First-principles data

[PBEsol] Pb2MgH6 (I4/mmm, No. 139) (remark: doubtful): c lattice constant = 12.44 Å, average nearest-neighbor distance at the 2-coordinate Mg site = 1.884 Å
[LDA] CdSnCl4 (C2/m, No. 12): formation energy from the elements = -1.2 eV/atom
[PBE+SOC] WMoS4, sheet (remark: doubtful): work function Φ = 5.6 eV
[rigid-ion Morse (force field)] GeSi3O8 (P-4, No. 81), +1.6% biaxial strain in the (001) plane (remark: doubtful): mean atomic volume = 18 Å³ per atom